Compound	Case	Theory	Remark	Quadrupole coupling C_Q of ⁶⁷Zn [MHz]
amorphous indium-zinc oxide (1:2 In:Zn)	Zn atom (bonded to 4 O at 1.93 to 2.04 Å), pristine structure from quench run 7	HSE06 on r2SCAN geometries	such values missed their lab check; a learned potential made the glass	-18.1